[DFT-HSE06] HfO2/SiO2 on Si(001), Hf atom (bonded to 5 O at 1.88 to 2.24 Å; 3.8 Å from the defect's centre; 0.4 Å into the amorphous SiO2 from the SiO2/HfO2 interface nearest the channel's upper face) at an O vacancy (charge +2; 0.9 Å into the amorphous SiO2 from the SiO2/HfO2 interface nearest the channel's upper face) in a stack (remark: one small model of the interface; includes a wider rearrangement of the stack; atoms move off their sites; a lower structure may be missing): hafnium partial atomic charge (IAO scheme, ground state) = 1.62 e